first transition state in the aqueous cleavage of the Si-Si bond of SiH(OSiH3)(SiH3)-SiH3 (a cluster model of silicon's native oxide) by OH⁻, 3 further explicit waters, etchant at 1 mol/L, associative path; at this point: Si-O forms and H transfer by B3LYP-D4/C-PCM -> Si–Si(leaving group) distance 2.344 Å, modulus of the imaginary frequency ω$_{i}$ 359 cm^-1, silicon–oxygen separation along the forming bond 2.554 Å, angle θ between the incipient bond and the bond to the leaving group (LG) 76 degrees